Calculated properties

When a nanosheet of HfSn₃S₈ (No. 12) (2 layers) is calculated with PBE+D3(BJ), the energy of cleavage is 0.34 J m-2. When a nanosheet of alpha-SnO (No. 129) (1 layer) is calculated with MACE-MPA-0 (machine-learned potential) (remark: doubtful: it includes the strain energy of another functional's geometry), the E_form is -1.35 eV atom⁻¹. When the (11-20) surface of Ca2NCl (P-3m1) (7.2 Å film) is calculated with PBE, the ionization potential (IP) is 2.62 eV. When ordered NaCl₀.₈Br₀.₂(11-20) surface (No. 166) (4.0 Å film) is calculated with PBEsol, the calculated lowest direct band-gap energy E_dir is 4.294 eV. We ran PBEsol on substitutional bismuth on the germanium site (site 1 of 3) in ordered Ge₀.₇₅Si₀.₂₅O₂ (No. 3) (1 in 6) (remark: doubtful) and found that its M_tot per cell is 0.254 μ_B and its maximum local spin moment is 0.059 μ_B. When LiNi₂Sn (No. 225) is calculated with LDA, the N(E) within ~0.2 eV of EF is 0.616 states/eV per atom and the Fermi velocity averaged over the Fermi surface is 5.404 10⁵ m/s. We ran LDA on substitutional boron on the silicon site in WSiC₂ (No. 160) (1 in 7) (remark: doubtful: it includes the strain energy of another functional's geometry) and found that its energy of substitution is 1.22 eV. We ran PET-MAD-S 1.6 (machine-learned potential) on ordered Sn₀.₆₂₅Si₀.₂₅Ge₀.₁₂₅ (No. 121) and found that its bulk elastic modulus is 50 GPa. We ran PET-MAD-S 1.6 (machine-learned potential) on Zr₂Ir(101) surface (No. 140) (8.5 Å film) and found that its surface energy γ is 1.91 J m-2. When ScInN2 (R-3m) is calculated with PBE, the E_form is -0.74 eV atom⁻¹. We ran PBEsol on Sn3Ge3Se3TeS2 (Amm2) and found that its ρ is 5.766 g/cm3, its mean NN distance is 2.703 Å, its lattice parameter a is 5.787 Å, its lattice parameter b is 5.767 Å, its lattice parameter c is 17.30 Å and its mean nearest-neighbour (NN) distance of tellurium for a coordination number of 6 is 2.917 Å. When neutral hydrogen at an interstitial site in BaTiSi₃O₉ (No. 188) (28-atom cell) is calculated with PBEsol, the calculated maximum bandgap in the neighbourhood of the Fermi energy is 3.642 eV and the calculated energy gap between occupied and unoccupied states is 0.042 eV. When a neutral oxygen vacancy (site 3 of 4) in LaYNb₂O₈ (No. 5) (24-atom cell) is calculated with HSE06@PBE, the calculated maximum bandgap in the neighbourhood of the Fermi energy is 3.578 eV and the calculated energy gap between occupied and unoccupied states is 1.972 eV. We ran PBE on cubic Ti₂C(001) surface (8.6 Å film) (remark: doubtful: it includes the strain energy of another functional's geometry) and found that its surface energy γ is 1.92 J m-2. When a nanosheet of WSSe (No. 160) (1 layer) is calculated with LDA (remark: doubtful), the ionization potential (IP) is 6.01 eV. We ran HSEsol on substitutional manganese on the aluminum site (site 2 of 3) in Al₃InGa₂N₆ (No. 1) (1 in 9) (remark: doubtful) and found that its calculated maximum bandgap in the neighbourhood of the Fermi energy is 1.612 eV.